{"compound": "MoTa4", "space_group": "I4/m", "system": "(100)-oriented surface, 10.9 Å film", "method": "r²SCAN", "average distance from each atom to its closest neighbor [Å]": 2.719, "height difference between the highest and lowest nuclei in the film [Å]": 9.856, "smallest interatomic separation [Å]": 2.690}
{"compound": "Fe3Ti2Sc", "space_group": "P4/mmm", "system": "(101)-oriented surface, 11.2 Å film", "method": "r²SCAN", "remark": "doubtful", "average distance from each atom to its closest neighbor [Å]": 2.500, "height difference between the highest and lowest nuclei in the film [Å]": 10.62, "smallest interatomic separation [Å]": 2.385}
{"compound": "BiSn3LiTe5", "space_group": "R3m", "system": "(11-20)-oriented surface, 8.8 Å film", "method": "HSE06", "average distance from each atom to its closest neighbor [Å]": 2.888, "height difference between the highest and lowest nuclei in the film [Å]": 6.911, "smallest interatomic separation [Å]": 2.782}
{"compound": "Sc6Si2C", "space_group": "Fm-3m", "system": "(111)-oriented surface, 15.0 Å film", "method": "r²SCAN", "average distance from each atom to its closest neighbor [Å]": 2.374, "height difference between the highest and lowest nuclei in the film [Å]": 12.80, "smallest interatomic separation [Å]": 2.172}
{"compound": "Mn2Ge", "space_group": "P-62m", "system": "(10-10)-oriented surface, 5.6 Å film", "method": "GGA-PBEsol", "average distance from each atom to its closest neighbor [Å]": 2.408, "height difference between the highest and lowest nuclei in the film [Å]": 3.703, "smallest interatomic separation [Å]": 2.393}
{"compound": "Al6Au2Pd", "space_group": "Immm", "system": "(001)-oriented surface, 19.0 Å film", "method": "r²SCAN", "average distance from each atom to its closest neighbor [Å]": 2.552, "height difference between the highest and lowest nuclei in the film [Å]": 16.76, "smallest interatomic separation [Å]": 2.516}
{"compound": "GaPt2YSi", "space_group": "P4/nmm", "system": "(100)-oriented surface, 8.3 Å film", "method": "r²SCAN", "average distance from each atom to its closest neighbor [Å]": 2.527, "height difference between the highest and lowest nuclei in the film [Å]": 6.580, "smallest interatomic separation [Å]": 2.335}
{"compound": "Hf6AlAs2", "space_group": "P-62m", "system": "(10-10) surface, 6.3 Å film", "method": "r²SCAN", "average distance from each atom to its closest neighbor [Å]": 2.729, "height difference between the highest and lowest nuclei in the film [Å]": 4.534, "smallest interatomic separation [Å]": 2.683}
{"compound": "RuSe2", "space_group": "Pa-3", "system": "(001)-oriented surface, 12.0 Å film", "method": "r²SCAN", "average distance from each atom to its closest neighbor [Å]": 2.425, "height difference between the highest and lowest nuclei in the film [Å]": 10.32, "smallest interatomic separation [Å]": 2.344}
{"compound": "AgYMg2", "system": "thin (110)-oriented layer, about 7 Å thick, with In for the outermost Mg", "method": "GGA-PBEsol", "average distance from each atom to its closest neighbor [Å]": 2.930, "thickness t measured between outermost atomic centres [Å]": 5.638, "nearest-neighbour distance from a substitution site to the rest of the slab [Å]": 3.000}
{"compound": "PdSrP", "space_group": "P213", "system": "(001)-oriented surface, 6.4 Å film", "method": "r²SCAN", "average distance from each atom to its closest neighbor [Å]": 2.550, "height difference between the highest and lowest nuclei in the film [Å]": 5.612, "smallest interatomic separation [Å]": 2.287}
{"compound": "CaIn2Ir4Ge4", "space_group": "I-42m", "system": "(100) surface, 10.3 Å film", "method": "r²SCAN", "average distance from each atom to its closest neighbor [Å]": 2.522, "height difference between the highest and lowest nuclei in the film [Å]": 9.541, "smallest interatomic separation [Å]": 2.358}
{"compound": "InAg4Au", "space_group": "Cmmm", "system": "(100)-oriented surface, 4.1 Å film", "method": "r²SCAN", "average distance from each atom to its closest neighbor [Å]": 2.839, "height difference between the highest and lowest nuclei in the film [Å]": 2.727, "smallest interatomic separation [Å]": 2.798}
{"compound": "TiTe2", "space_group": "P63mc", "system": "two-dimensional crystal, 4 layers", "method": "r2SCAN+D3(BJ)", "average distance from each atom to its closest neighbor [Å]": 2.763, "thickness t measured between outermost atomic centres [Å]": 23.83, "mean layer spacing [Å]": 6.797}
{"compound": "WZnCd2O6", "space_group": "P21/c", "system": "(010)-oriented surface, 8.2 Å film", "method": "HSE06", "average distance from each atom to its closest neighbor [Å]": 1.941, "height difference between the highest and lowest nuclei in the film [Å]": 7.718, "smallest interatomic separation [Å]": 1.794}
{"compound": "Zr5Zn", "space_group": "P4/mmm", "system": "(110) surface, 8.9 Å film", "method": "r²SCAN", "average distance from each atom to its closest neighbor [Å]": 2.959, "height difference between the highest and lowest nuclei in the film [Å]": 6.981, "smallest interatomic separation [Å]": 2.849}
{"compound": "SnNbTi2", "space_group": "Cmcm", "system": "(010)-oriented surface, 9.6 Å film", "method": "r²SCAN", "average distance from each atom to its closest neighbor [Å]": 2.760, "height difference between the highest and lowest nuclei in the film [Å]": 8.268, "smallest interatomic separation [Å]": 2.714}
{"compound": "Pt2W", "space_group": "Immm", "system": "(010)-oriented surface, 5.9 Å film", "method": "r²SCAN", "average distance from each atom to its closest neighbor [Å]": 2.721, "height difference between the highest and lowest nuclei in the film [Å]": 3.861, "smallest interatomic separation [Å]": 2.679}
{"compound": "SnNb2O6", "space_group": "C2/c", "system": "(001) surface, 11.1 Å film", "method": "HSE06", "average distance from each atom to its closest neighbor [Å]": 1.874, "height difference between the highest and lowest nuclei in the film [Å]": 10.71, "smallest interatomic separation [Å]": 1.696}
{"compound": "VO", "system": "thin (11-20)-oriented layer, about 9 Å thick, with S for the outermost O", "method": "GGA-PBEsol", "average distance from each atom to its closest neighbor [Å]": 2.075, "thickness t measured between outermost atomic centres [Å]": 9.216, "nearest-neighbour distance from a substitution site to the rest of the slab [Å]": 2.259}
{"compound": "Sn3AsTe2", "system": "thin (110)-oriented layer, about 12 Å thick (on the ordered crystal's own axes), with Ti for the outermost Sn", "method": "GGA-PBEsol", "average distance from each atom to its closest neighbor [Å]": 2.766, "thickness t measured between outermost atomic centres [Å]": 9.306, "nearest-neighbour distance from a substitution site to the rest of the slab [Å]": 2.640}
{"compound": "Al3Pd2Nb", "space_group": "P4/mmm", "system": "(101)-oriented surface, 8.5 Å film", "method": "r²SCAN", "average distance from each atom to its closest neighbor [Å]": 2.577, "height difference between the highest and lowest nuclei in the film [Å]": 7.455, "smallest interatomic separation [Å]": 2.499}
{"compound": "AuLa2Ge", "space_group": "P4/mmm", "system": "(110)-oriented surface, 10.3 Å film", "method": "r²SCAN", "average distance from each atom to its closest neighbor [Å]": 3.110, "height difference between the highest and lowest nuclei in the film [Å]": 8.467, "smallest interatomic separation [Å]": 3.071}
{"compound": "PdIrGe", "space_group": "P4/nmm", "system": "(100)-oriented surface, 3.8 Å film", "method": "r²SCAN", "average distance from each atom to its closest neighbor [Å]": 2.489, "height difference between the highest and lowest nuclei in the film [Å]": 2.057, "smallest interatomic separation [Å]": 2.484}